Computed values

r²SCAN gives lanthanum manganese gallium oxide (La2MnGaO6) (#148) (remark: doubtful: the cell and its end members may not have kept one structure) an excess enthalpy over a mechanical mixture of R-3c LaGaO3 and R-3c LaMnO3 of 38.80 meV per atom.